With LAK + Landauer transport, we obtain for the O-doped Σ11(113)[1-10] symmetric tilt grain boundary in bcc Mo (interstitial solute, areal density 3.04 nm⁻²) (remark: the same calculation in r2SCAN missed its lab check on pure metals' clean boundaries; may not be converged) a specific resistance added to the clean boundary's of 0.239 fΩ m², a specific resistance of 1.15 fΩ m², a mean electron reflection probability of 57.5 % and a Landauer conductance per area of 0.5001 ×10¹⁵ S/m². Calculations on interstitial O at the asymmetric 53-degree grain boundary (12 -10 -2 3)/(-4 -6 10 13) in hcp Ru (site ranked 3 of 161 by stability with a machine-learned interatomic potential (1 = most stable), 0.77 solute atoms/nm²) with r2SCAN + Landauer transport (remark: this method missed its lab check on pure metals' clean boundaries) yield a specific resistance added to the clean boundary's of 0.008 fΩ m², a specific resistance of 0.794 fΩ m², a mean electron reflection probability (incident from the (12 -10 -2 3) grain) of 52.2 %, a mean electron reflection probability (incident from the (-4 -6 10 13) grain) of 59.3 % and a Landauer conductance per area of 0.7017 ×10¹⁵ S/m². Calculations on interstitial C at the (113) twin boundary in C54 TiSi2 (1.4 solute atoms per nm², with a the shortest axis and c the longest) with PBEsol + Landauer transport (remark: the same calculation in r2SCAN missed its lab check on pure metals' clean boundaries; may not be converged) yield a specific resistance added to the clean boundary's of 0.17 fΩ m², a specific resistance of 1.83 fΩ m², a mean electron reflection probability of 52.3 % and a Landauer conductance per area of 0.2862 ×10¹⁵ S/m². With r2SCAN + Landauer transport, we obtain for interstitial O at the (011) twin boundary in MnP-type NiSi (1.51 solute atoms per nm²) (remark: this method missed its lab check on pure metals' clean boundaries; may not be converged) a specific resistance added to the clean boundary's of -0.13 fΩ m², a specific resistance of 1.71 fΩ m², a mean electron reflection probability of 49.1 % and a Landauer conductance per area of 0.2868 ×10¹⁵ S/m². Calculations on C solutes at the symmetric Σ11 (113)[1-10] tilt boundary in fcc Cu (interstitial solute, areal density 4.72 nm⁻²) with r2SCAN + Landauer transport (remark: this method missed its lab check on pure metals' clean boundaries) yield a specific resistance added to the clean boundary's of 0.465 fΩ m², a specific resistance of 0.530 fΩ m², a mean electron reflection probability of 37.5 % and a Landauer conductance per area of 0.7079 ×10¹⁵ S/m². Calculations on Cl substituting for Co at the Σ9 (221)[1-10] symmetric tilt grain boundary in fluorite CoSi2 (solute coverage 0.79 atoms/nm²) with r2SCAN + Landauer transport (remark: this method missed its lab check on pure metals' clean boundaries; may not be converged) yield a specific resistance added to the clean boundary's of -0.14 fΩ m², a specific resistance of 1.84 fΩ m², a mean electron reflection probability of 59.9 % and a Landauer conductance per area of 0.3258 ×10¹⁵ S/m². With PBEsol + Landauer transport, we obtain for an interstitial H atom at the (310) boundary of a Σ5 [001] symmetric tilt bicrystal of CsCl-type RuAl (solute coverage 1.18 atoms/nm²) (remark: the same calculation in r2SCAN missed its lab check on pure metals' clean boundaries) a specific resistance added to the clean boundary's of -0.18 fΩ m², a specific resistance of 2.05 fΩ m², a mean electron reflection probability of 72.9 % and a Landauer conductance per area of 0.3556 ×10¹⁵ S/m². With LAK + Landauer transport, we obtain for the fcc Rh Σ3(112)[1-10] symmetric tilt GB with O solute (interstitial solute, areal density 2.83 nm⁻²) (remark: the same calculation in r2SCAN missed its lab check on pure metals' clean boundaries; the solute changed the boundary's structure; the functionals differ widely on the added resistance; may not be converged) a specific resistance added to the clean boundary's of 0.055 fΩ m², a specific resistance of 0.402 fΩ m², a mean electron reflection probability of 48.4 % and a Landauer conductance per area of 1.203 ×10¹⁵ S/m². Calculations on interstitial B at the Σ3 (112)[1-10] symmetric tilt grain boundary in CsCl-type NiAl (4.98 solute atoms per nm²) with r2SCAN + Landauer transport (remark: this method missed its lab check on pure metals' clean boundaries; may not be converged) yield a specific resistance added to the clean boundary's of 0.33 fΩ m², a specific resistance of 0.621 fΩ m², a mean electron reflection probability of 39.4 % and a Landauer conductance per area of 0.6345 ×10¹⁵ S/m². Calculations on Mo segregated at the fcc Ir Σ5 (310)[001] symmetric tilt GB (solute in place of Ir, solute density per area 4.28 nm⁻²) with LAK + Landauer transport (remark: the same calculation in r2SCAN missed its lab check on pure metals' clean boundaries; may not be converged) yield a specific resistance added to the clean boundary's of 0.177 fΩ m², a specific resistance of 0.997 fΩ m², a mean electron reflection probability of 66.8 % and a Landauer conductance per area of 0.6699 ×10¹⁵ S/m².